| crystal | symmetry | system | method | remark | result | experiment |
|---|---|---|---|---|---|---|
| TaMo₅ | P2/m | uniaxial [010] strain of -1.5% | LDA | - | density of states within about 0.2 eV of the Fermi level 0.512 states/eV per atom; energy relative to the unstrained cell 3.265 meV/atom; uniaxial stress, positive in tension -4.481 GPa | - |
| VSn₂ | P6₄22 | - | PBE | - | density of states within about 0.2 eV of the Fermi level 0.692 states/eV per atom; spin polarisation near the Fermi level 29.35 %; largest spin moment on one atom 0.559 μB | - |
| NaMoO2 | R-3m | +0.75% biaxial strain in the (11-20) plane | PBEsol | - | density of states within about 0.2 eV of the Fermi level 0.263 states/eV per atom; mean Fermi velocity 6.309 10⁵ m/s; energy relative to the unstrained cell 1.029 meV/atom; mean in-plane stress, positive in tension 2.482 GPa | - |
| Sn₂HfRuO₆ | P4/mmm | at p = 8 GPa | PBEsol | - | density of states within about 0.2 eV of the Fermi level 0.379 states/eV per atom; spin polarisation near the Fermi level 9.96 %; largest spin moment on one atom 0.598 μB | - |
| zincblende SnGe | - | - | PBEsol | doubtful | density of states within about 0.2 eV of the Fermi level 0.044 states/eV per atom | - |
| CdI2-type nickel ditelluride | - | +1.5% biaxial strain parallel to (101̄0), zero out-of-plane strain | LDA | - | density of states within about 0.2 eV of the Fermi level 0.552 states/eV per atom; mean Fermi velocity 5.907 10⁵ m/s; energy relative to the unstrained cell 4.860 meV/atom; mean in-plane stress, positive in tension 2.200 GPa | - |
| fluorite-type CoSi2 | Fm-3m | - | PBE | - | density of states within about 0.2 eV of the Fermi level 0.357 states/eV per atom; mean Fermi velocity 7.255 10⁵ m/s; shear modulus (Hill average) 65.67 GPa; Young's modulus (Hill average) 174.9 GPa; elastic constant C11 234.2 GPa; elastic constant C12 142.3 GPa | Young's modulus 160 GPa, C11 225 GPa (single crystal, 298 K, ultrasonic), C12 138 GPa (single crystal, 298 K, ultrasonic) |
| InGaAs2 | Pmmn | - | r2SCAN | - | density of states within about 0.2 eV of the Fermi level 0.511 states/eV per atom | - |
| TaNb₂WRu₂ | P4mm | (110) in-plane biaxial strain of -0.75% | rev-vdW-DF2 | - | density of states within about 0.2 eV of the Fermi level 0.831 states/eV per atom | - |
| TiWN | P3m1 | - | PBEsol | - | density of states within about 0.2 eV of the Fermi level 0.403 states/eV per atom; mean Fermi velocity 5.440 10⁵ m/s; shear modulus (Hill average) 142.0 GPa; Young's modulus (Hill average) 363.1 GPa; elastic constant C11 485.6 GPa; elastic constant C12 129.1 GPa | - |
| ScCoBC | P4mm | - | rVV10 | - | density of states within about 0.2 eV of the Fermi level 0.578 states/eV per atom | - |
| MnPdTe2 | P-3m1 | -1.5% uniaxial strain along [0001] | LAK | - | density of states within about 0.2 eV of the Fermi level 0.453 states/eV per atom; spin polarisation near the Fermi level 17.40 %; largest spin moment on one atom 3.933 μB | - |
| W₃GePb₅ | Fmm2 | - | PBEsol | - | density of states within about 0.2 eV of the Fermi level 0.678 states/eV per atom | - |
| Ca2TiVO6 | P4/mmm | on the lattice of Sr2TiVO6 | LDA | - | density of states within about 0.2 eV of the Fermi level 0.267 states/eV per atom; spin polarisation near the Fermi level 34.62 %; largest spin moment on one atom 0.487 μB | - |
| Cu₂NCl | P3m1 | - | PBE | - | density of states within about 0.2 eV of the Fermi level 0.943 states/eV per atom; mean Fermi velocity 2.180 10⁵ m/s; spin polarisation near the Fermi level -23.87 %; largest spin moment on one atom 0.160 μB | - |
| ZrPtSe₄ | P3̄m1 | (0001) in-plane biaxial strain of +1.6% | r2SCAN | - | density of states within about 0.2 eV of the Fermi level 0.122 states/eV per atom | - |
| WC-type molybdenum monocarbide | - | uniaxial [0001] strain of +0.5% | PBE | - | density of states within about 0.2 eV of the Fermi level 0.217 states/eV per atom; mean Fermi velocity 5.444 10⁵ m/s; energy relative to the unstrained cell 0.595 meV/atom; uniaxial stress, positive in tension 3.951 GPa | - |
| CrNiSe₂ | P3̄m1 | - | PBEsol | - | density of states within about 0.2 eV of the Fermi level 0.633 states/eV per atom; mean Fermi velocity 3.341 10⁵ m/s; spin polarisation near the Fermi level 52.30 %; largest spin moment on one atom 2.725 μB | - |
| β-scandium | - | - | PBEsol | - | density of states within about 0.2 eV of the Fermi level 2.478 states/eV per atom; mean Fermi velocity 2.357 10⁵ m/s | - |
| MgCd₂ | C2/m | (001) in-plane biaxial strain of +1% | PBEsol | - | density of states within about 0.2 eV of the Fermi level 0.289 states/eV per atom; energy relative to the unstrained cell 0.901 meV/atom; mean in-plane stress, positive in tension 0.813 GPa | - |
| HfSnSe₄ | P2/m | - | PBE+D3(BJ) | - | density of states within about 0.2 eV of the Fermi level 0.222 states/eV per atom; Drude plasma energy (mean over directions) 1.759 eV; resistivity times mean free path, ρλ (mean over directions) 60.11 10⁻¹⁶ Ω m² | - |
| CuS (cupric sulfide) | P4₂/mmc | - | PBEsol+D3(BJ) | - | density of states within about 0.2 eV of the Fermi level 0.389 states/eV per atom; mean Fermi velocity 6.303 10⁵ m/s | - |
| HfZrNbN₃ | Imm2 | - | MS2 | - | density of states within about 0.2 eV of the Fermi level 0.321 states/eV per atom | - |
| YP₂ | P6/mmm | - | LDA+SOC | - | density of states within about 0.2 eV of the Fermi level 0.403 states/eV per atom; mean Fermi velocity 9.345 10⁵ m/s | - |